palladium tin antimonide Pd5SnSb [P4/mmm, tetragonal] by r2SCAN → field gradient Vzz (Sn) -2.08 ×10²¹ V/m², field gradient's asymmetry (Sn) 0.00, field gradient Vzz (Sb) -3.56 ×10²¹ V/m², field gradient's asymmetry (Sb) 0.00, quadrupole coupling size (Sb) 46.8 MHz, highest NQR line (Sb) 14.0 MHz
cesium bismuth tin sulfide Cs2Bi2SnS6 [C2/m, monoclinic] by r2SCAN+rVV10 → field gradient Vzz (Cs) -13.3 ×10²¹ V/m², field gradient's asymmetry (Cs) 0.27, quadrupole coupling size (Cs) 1.10 MHz, highest NQR line (Cs) 0.234 MHz, field gradient Vzz (Bi) 3.52 ×10²¹ V/m², field gradient's asymmetry (Bi) 0.59